Calculated properties

HISS gives a regular As-As bond with added O near the interface of Al₂O₃ on As-terminated In₀.₅Ga₀.₅As(001) (distance from interface 1 1.2 Å, within In₀.₅Ga₀.₅As, upper (001) face ending in As and adjoining Al₂O₃) (remark: one site in one model; not checked against measurements) a detachment energy of oxygen as a free atom, with the charge state staying at +2 of 4.99 eV, a detachment energy of oxygen as a free atom, with the charge state staying at +1 of 5.13 eV and a binding energy of O in the p-type limit (E_F at the In₀.₅Ga₀.₅As VBM, free-atom reference, positive if bound) of 5.13 eV.

PBEsol ΔSCF on r²SCAN+rVV10 geometries gives an F atom (bonded to C; one of 6 alike) of intact adsorbed hexafluoroacetylacetone (enol) on clean GaN(101̄0) (1.01 nm⁻² coverage) (remark: not checked against measurements; at best metastable, as a reacted form is lower) a core-level F 1s binding-energy shift relative to F bonded to C in gaseous Hhfac, a mean over 6 such atoms of -1.73 eV.

r²SCAN+rVV10 gives a Cl atom (in Cl4Mo; bonded to Mo, and to 2 Ag of the surface) of the adsorbed product of the step MoCl5 → MoCl4* + Cl* on pristine Ag(111) (0.87 nm⁻² coverage) (remark: may be in another magnetic state; the product may have lower forms) a length of the Cl–Mo bond of 2.48 Å, a distance from Cl to the nearest surface Ag atom of 2.78 Å, a maximum Cl–Ag bond distance to the substrate of 2.81 Å and a height z (z = 0 at the top heavy atom of the adsorbate-free surface) of 2.3 Å.

optB88-vdW//rev-vdW-DF2 predicts that SiH₃ adsorbed on the Si-terminated (110) face of Mo₃Si after preadsorption of 3.0 CO species per nm² (1.35 nm² surface supercell) (remark: the same calculation in rev-vdW-DF2 missed its lab check on clean surfaces) has an E_f (vs. SiH₄(g), H₂(g)) of -0.97 eV and an E_ads − E_ads(clean surface), positive if weaker of 0.01 eV.

r²SCAN-D4//ωB97X-D3(BJ) gives the gas-phase HfH₂F₂···AlH₃ adduct formed prior to ligand exchange to HfH₃F and AlH₂F (singlet state) (remark: not checked against measurements) an enthalpy change from the free reactants at 298 K of -165.0 kJ mol⁻¹.

ωB97X-D3(BJ) predicts that gaseous Ir(NH2)F5 has a total dipole moment of 5.92 D.

DFT (r2SCAN) predicts that the recoil ejection of N from the surface of (110) surface of molybdenum, initially bare, with 14.3 nitrogen atoms added per square nanometer (outermost N atom with 2 N-Mo bonds to the surface, recoil along the outward surface normal, 0.84 nm² cell, 0 K) (remark: this method missed its lab check on differences between elements' cohesive energies) has a single-point removal energy of neutral N with no geometry optimization of 6.84 eV.

hybrid DFT (HSE06) predicts that interstitial O near the interface of SiO₂ with the ±c faces of 4H-SiC (0.3 Å from interface 1 into the 4H-SiC, Si-face (0001) 4H-SiC in contact with SiO₂, 1×C + 1×Si bonds for Q = 0, 4×Si bonds for Q = -2) (remark: one site in one model) has a total spin moment in charge state 0 of 0.00 μB, a shortest interatomic distance from the O atom to a bonded neighbour, C, charge state 0 of 1.437 Å and a Q(O) from IAO analysis, charge state 0 of -0.65 e.

r²SCAN molecular dynamics predicts that the recoil ejection of HfCl3 from the surface of initially clean amorphous HfO₂ in which O is replaced by 2 Cl, 7.5 per square nanometre (outward-normal kick to HfCl₃ (3× Hf-Cl surface bonds, Hf at −1.39 Å relative to the highest atom), 1.19 nm² cell area, 0 K, one trajectory, 4.456 eV recoil, fragment comprising the kicked atoms and ligands that remained bound to them, less any that dissociated) (remark: a learned potential made the glass) has an inward force on the departing fragment at 32.04 fs of 1.27 eV/Å, an inward force on the departing fragment at 62.04 fs of 1.12 eV/Å, an inward force on the departing fragment at 95.04 fs of 0.98 eV/Å, an inward force on the departing fragment at 134.04 fs of 0.93 eV/Å, an inward force on the departing fragment at 173.04 fs of 0.72 eV/Å and an inward force on the departing fragment at 218.04 fs of 0.70 eV/Å.

RPBE at r²SCAN's lattice gives substitutional fluorine in diamond (C) (C1 geometry, q = -2) a bond length r(F–C) in the defect centre of 1.322 Å.

ωB97X-D3(BJ) predicts that the gas-phase silylation Ni(CH2CHCH2)Cp + Si2Cl6 → Ni(SiCl3)Cp + SiCl3CH2CHCH2 (remark: a ground state's spin is unsure) has a reaction entropy ΔS_r (298 K, 1 bar) of 58.7 J/(mol K) and a ΣZPE(products) − ΣZPE(reactants) of -1.5 kJ mol⁻¹.

DFT-PBEsol gives a single W adatom on Cu(111) with 0.25 ML Mn substituted into the top layer (remark: functionals disagree on its spin; the added element's arrangement is assumed) a d_min(adatom–Mn) at the lowest-energy adsorption site of 1.97 Å, a Δz from the clean surface's topmost atom, at the most stable binding site of 1.47 Å, a Bader charge in the ground-state adsorption site of 0.27 e and an abs(m_s) of the adatom from Hirshfeld partitioning, lowest-energy adsorption site of 0.78 μB.

RPBE//rev-vdW-DF2 gives the elementary step C₂H₆_ad → 2 CH₃_ad on Al-terminated NiAl(100) (remark: not checked against measurements) a ΔE of reaction with adsorbates at infinite separation of -0.79 eV.

ωB97X-D3(BJ) predicts that the reaction of MoO(NH₂)₃Cl with NH₃ to form MoO(NH₂)₄ and HCl in the gas phase has a reaction entropy ΔS_r (298 K, 1 bar) of 0.3 J/(mol K) and a ΣZPE(products) − ΣZPE(reactants) of -8.6 kJ mol⁻¹.

HSE06 on r²SCAN geometries gives an O atom (bonded to 2 In and 1 Ga; to 2 In, 1 Ga and 1 Zn without the defect; 2.20 Å from the defect) at interstitial H (charge +1; as a hydroxyl; nearest metals Zn at 2.4 Å, Ga at 2.7 Å, Zn at 2.8 Å, Ga at 2.8 Å and Zn at 2.9 Å) in low-density amorphous InGaZnO₄ (5.53 g/cm³) (remark: such values missed their lab check; a learned potential made the glass; the sign means little, as η is near 1) an electric quadrupole coupling constant C_Q of the O-17 nucleus of 3.32 MHz.

DFT (r2SCAN) gives polar o-ZrO₂ co-doped on the cation sublattice with Ba (3.12%) and Ta (6.25%) (stress-free, one SQS (Zr₂₉Ta₂BaO₆₄), homogeneous switching, polar layers become spacers and spacers become polar) (remark: the same calculation in r2SCAN+rVV10 missed its lab check; real films switch at far lower fields) an intrinsic E_c from the steepest slope of the path (forward) of 8.4 MV/cm and an intrinsic coercive field from the maximum slope of the switching path, backward of 7.8 MV/cm.

PBEsol on HSE06 geometries predicts that Mn on Ga's site in beta-Ga2O3 (C2/m) (charge -1, spin 5/2, on the Ga site with 6 O at a mean 2.00 Å, about Cs symmetry, nucleus: O with 3 Ga at 1.84 to 2.03 Å and 1 Mn at 2.25 Å, 2.25 Å from the atom with the most spin, mean of 3 alike) has an a_iso(¹⁷O) of -8.81 MHz, an anisotropic part b of the ¹⁷O hyperfine interaction (A∥ = a_iso + 2b) of -1.35 MHz, a ¹⁷O quadrupole coupling constant of 3.48 MHz and a ∫(ρ↑ − ρ↓) dV over the atom's Voronoi cell of 0.053 electrons.

CCSD(T)//ωB97X-D3(BJ) gives the gas-phase ligand exchange Al(CH3)2Cl + SnCl4 → Al(CH3)Cl2 + Sn(CH3)Cl3 (remark: not checked against measurements) a reaction enthalpy ΔH_r (298 K) of -92.3 kJ mol⁻¹.

HSE06 + one-dimensional multiphonon theory gives Tc on Ti's site in rutile TiO2 (P42/mnm) (net spin 3 μB at charge 0 and 2 μB at charge -1) (remark: depends on the cell's size; from an extrapolated curve; such values missed their lab check badly, and real capture can be far faster) a direct NMP electron capture cross section, 300 K, charge state 0 of 6.9e-15 cm², a direct NMP electron capture cross section, 150 K, charge state 0 of 8.1e-15 cm², a direct NMP electron capture cross section, 450 K, charge state 0 of 6.3e-15 cm², a nonradiative electron capture coefficient at 300 K, direct multiphonon emission, for a center initially in charge state 0 of 8.5e-08 cm³/s and an activation energy of the electron capture cross-section near 300 K, charge state 0 of 0.00 eV.

RPBE//rev-vdW-DF2 gives c-[C(CO)CHCHCHCH]* + O* → c-[C(CO)CCHCHCH]* + OH* on Pt(111) (remark: not checked against measurements) a ΔE of reaction with adsorbates at infinite separation of 0.43 eV.

HSE06 on r²SCAN geometries predicts that an In atom (with a share of the trapped electrons; neighbours O at 2.09, 2.10, 2.21 and 2.29 Å; nearest metal In at 2.97 Å; 1.62 Å from the defect) at an O vacancy (charge 0; the missing O was bonded to 4 In; nearest metals In at 1.6 Å, In at 1.9 Å, In at 2.0 Å, In at 2.7 Å and In at 3.6 Å) in amorphous phase of In-Ga-Zn-O with 4:1:1 cation stoichiometry (remark: such values missed their lab check, which had only other elements; a learned potential made the glass) has a C_Q(¹¹⁵In) of -201 MHz and an electric-field-gradient (EFG) asymmetry η of 0.71.

transition-state theory on r²SCAN+rVV10 predicts that the reaction O-GeMe3* + O3 → O-GeMe2(OOOMe)* (oxidant's insertion; following O-H* + GeMe4 → O-GeMe3* + CH4; the grafted Ge is bonded to one O of the surface) on α-cristobalite SiO2(101) with 4.9 single silanols per nm² (1.63 nm² cell) (remark: not checked against measurements; one determinant describes ozone poorly) has a log₁₀ of the first-order rate constant for reaction from the adsorbed state, in s⁻¹, at 300 °C of 3.7 and a log₁₀ of the first-order rate constant for reaction from the adsorbed state, in s⁻¹, at 400 °C of 4.9.

DFT (r2SCAN) gives a germanium atom occupying a zirconium lattice site paired with a strontium atom occupying a zirconium lattice site in monoclinic O₂Zr (P2₁/c, monoclinic) (global-minimum configuration found for each charge state) (remark: the pair may not be bound; not checked against measurements) a minimum principal component of the elastic dipole tensor, charge state -4, Fermi level at the valence band maximum (positive for expansion) of 19.9 eV, an intermediate principal double-force moment of the defect (elastic dipole, positive = expansive), charge -4, Fermi level at the top of the valence band of 28.3 eV and a highest principal component of the elastic dipole tensor, P_max (charge state -4, Fermi level at the valence band maximum, positive for expansion of the host) of 43.7 eV.

HSE06 on r²SCAN+rVV10 geometries predicts that the ZrSSe/GaSe (top/bottom) heterobilayer, AbbA CbA, ZrSSe layer sequence Se-Zr-S from below (stacking written from the bottom layer up, anion sites capitalized, lattice mismatch fully accommodated by strain) (remark: not checked against measurements) has a calculated electronic band gap of 1.20 eV.

rev-vdW-DF2 gives Ti(CH3NCH2)(N(CH3)2) adsorbed on Al-terminated Al3Ti(110) precovered with 8.6 C per nm² (1.4 nm² cell) (remark: the surface itself rearranges; the layer rearranges into a higher form than its reference, and a lower one may exist; the layer has a lower arrangement that the search missed; may include a further rebuilding of the surface) a q_ads (Bader) of -0.57 e, a work function change upon adsorption, ΔΦ of -0.46 eV and a harmonic ν_max of the adsorbate of 3026 cm⁻¹.

r²SCAN-D4//ωB97X-D3(BJ) predicts that the gas-phase dissociation Mn(EtCp)(OH) → Mn(EtCp) + OH (remark: not checked against measurements) has a bond strength (BDE, 0 K) of 4.05 eV.

hybrid DFT (HSE06) gives a magnesium atom occupying an indium lattice site paired with a tin atom occupying an indium lattice site in bixbyite In₂O₃ (global-minimum configuration found for each charge state) (remark: not checked against measurements) a formation energy relative to the unstrained crystal at -1.5% hydrostatic volume strain, defect charge 0 of -109 meV, a formation energy relative to the unstrained crystal at +1.5% hydrostatic volume strain, defect charge 0 of 100 meV, a change in defect formation energy at -2% biaxial strain in the (001) plane, most favorable orientation, charge state 0 of -148 meV, a change in defect formation energy at +2% biaxial strain in the (001) plane, most favorable orientation, charge state 0 of 134 meV, a change in defect formation energy at -1% strain under uniaxial stress along [110] for charge state 0, most favorable orientation of -40 meV and a change in defect formation energy at +1% strain under uniaxial stress along [110] for charge state 0, most favorable orientation of 9 meV.

PBEsol on HSE06 geometries gives a fluorine atom occupying a carbon lattice site paired with a vanadium atom occupying a silicon lattice site in 4H-CSi (P6₃mc, hexagonal) (4H polytype, charge -1, spin 3/2, on the hexagonal site of Si and the quasi-cubic site of C, about Cs symmetry, nucleus: Si with 4 C at 1.84 to 1.91 Å, 3.17 Å from the atom with the most spin, mean of 2 alike) (remark: the isotropic part lacks core polarization) a ²⁹Si isotropic hyperfine coupling constant of -7.25 MHz and an axial component b of the ²⁹Si hyperfine tensor (A∥ = a + 2b) of -0.67 MHz.

r²SCAN ΔSCF on HSE06 geometries predicts that a Hf atom (bonded to 6 O at 1.94 to 2.68 Å; 3.2 Å from the defect's centre; 4.7 Å into the amorphous HfO2 from the interface) at an O vacancy (charge 0; 5.5 Å into the amorphous HfO2 from the interface) in a stack of a-HfO₂ on a-In₃GaZn₂O₈ (remark: atoms' shifts narrowly missed their lab check; one small model of the interface; the frozen core made Hf's shifts 21% too large in test molecules) has a ΔBE (Hf 4f, same atom, with defect minus without) of -0.30 eV.

HSE06 on r²SCAN geometries gives a Zn atom (bonded to 4 O; 2.85 Å from the defect) at an O vacancy (charge 0; the missing O was bonded to 1 In and 2 Zn; nearest metals Zn at 1.6 Å, Zn at 1.7 Å, In at 1.8 Å, Zn at 2.8 Å and In at 3.0 Å) in amorphous phase of In-Ga-Zn-O with 1:1:4 cation stoichiometry (remark: such values missed their lab check; a learned potential made the glass) a QCC C_Q for Zn-67 of -16.0 MHz.

hybrid DFT (HSE06) predicts that interstitial Ag in Zn2SnO4 (P4122) has a shortest Ag–O separation, defect charge +2 of 2.04 Å and a shortest Ag–O separation, defect charge +1 of 2.09 Å.

binary-encounter-Bethe (BEB) theory on G0W0 levels//ωB97X-D3(BJ) predicts that gaseous AlH(iPr) (name: hydrido(isopropyl)aluminium) (remark: not checked against measurements) has a total electron impact ionisation cross-section at 50 eV of 13.0 Å², a total electron impact ionisation cross-section at 70 eV of 13.2 Å², a total electron impact ionisation cross-section at 100 eV of 12.4 Å², a total electron impact ionisation cross-section at 200 eV of 9.42 Å², a total electron impact ionisation cross-section at 500 eV of 5.33 Å² and a total electron impact ionisation cross-section at 1000 eV of 3.18 Å².